Crystal; Space group; System; Method; Atomic volume [Å³ per atom]
Ga₂Ni₄Sr₆O₁₇; Cc, no. 9; no spin; r²SCAN+U; 12.1
rock-salt protactinium carbide; -; -; DFT-PBE; 16.4
Rh₇Si₆Te₈; P2₁/c, no. 14; -; r²SCAN+rVV10; 19.4
neptunium(VI) oxide (NpO₃); Pnma, no. 62; -; DFT-r2SCAN; 17.3